Within rev-vdW-DF2, monoclinic ordered Sn₀.₂₅Ge₀.₇₅Se in P2₁/m, monoclinic is found to have a volume of 25 Å³ per atom.

Within PBE, a (112̄0) slab of rhombohedral PbSnSi₆ in R3m, rhombohedral (8.2 Å film) (remark: doubtful) is found to have a work function of 4.3 eV.